DFT results

Rb4CaCdSn2 (C2/m) by PET-OMAD-S (machine-learned potential) → mean atomic volume 43 Å³/atom
Hf3ZrS5Te3 (Pm), neutral vacancy on the S sublattice (site 3 of 5), relative to the pure elements, supercell of 24 atoms by r²SCAN+D3(BJ) → E_form 4.7 eV
FePd7 (Fm-3m), neutral vacancy on the Pd sublattice (next to 2 Fe and 10 Pd), in the iron-rich limit, using a cell of 32 atoms by SevenNet-l3i5 (machine-learned potential) → E_form 1.1 eV
AgGa2Se4 (I-4), Zn-for-Ga substitution (site 2 of 2), 1-in-10 replacement by LDA → DOS within ~0.4 eV of EF 0.634 states/eV per atom
RuIrCu2Al8 (C222), Pb substituting for Al (next to 11 Al, 2 Cu, 1 Ir and 1 Ru), 1 in 24 by optPBE-vdW (remark: doubtful: it includes the strain energy of another functional's geometry) → ΔE_sub 1.4 eV
CaIn2TiO6 (R3), neutral Ti-on-In antisite defect (site 1 of 2), relative to the pure elements, supercell of 40 atoms by HSE06 (remark: doubtful: it includes the strain energy of another functional's geometry) → E_form -3.3 eV
InGa3Se4 (Cm), sheet, 1 layer by SCAN+rVV10 (remark: doubtful: it includes the strain energy of another functional's geometry) → heat of formation -0.5 eV/atom
BeCu2Cl4 (I-42m) by PBEsol → unit cell dimension a 5.327 Å, lattice parameter c 9.634 Å, calculated density 3.376 g/cc, average nearest-neighbour interatomic distance 2.107 Å, average nearest-neighbor distance around Cu (CN = 4) 2.295 Å